Calculated properties

formula, symmetry, case, functional, remark, result
4H-silicon carbide, -, "O_i-S_C complex, 4H polytype, charge +1, spin 1/2, on the quasi-cubic site of C, about C1 symmetry, nucleus: Si with 4 C at 1.81 to 1.89 Å, 1.81 Å from the atom with the most spin", HSE06 hybrid DFT, this charge is never the stable one, ∫(ρ↑ − ρ↓) dV over the atom's Voronoi cell 0.017 electrons; site-projected net spin of s character (PAW sphere) -0.003 electrons; p-orbital spin population in the atom's PAW sphere -0.007 electrons; d contribution to the site's PAW-sphere spin magnetisation 0.014 electrons
ferroelectric orthorhombic hafnium oxide, -, "Ti_Hf-N_O complex, charge 0, spin 1/2, on the O site with 3 Hf at a mean 2.10 Å, about C1 symmetry, nucleus: Hf with 6 O at 2.03 to 2.24 Å and 1 N at 2.26 Å, 2.26 Å from the atom with the most spin", DD-PBE0 on HSE06 geometries, this charge is never the stable one; the electron may be partly the host's own, ∫(ρ↑ − ρ↓) dV over the atom's Voronoi cell -0.005 electrons
diamond cubic silicon, Fd-3m, "Ca_i, charge 0, spin 1, about C3v symmetry, nucleus: Si with 4 Si at 2.36 Å, 7.07 Å from the atom with the most spin, mean of 6 alike", DD-PBE0 on HSE06 geometries, probably depends on the cell's size, ∫(ρ↑ − ρ↓) dV over the atom's Voronoi cell 0.005 electrons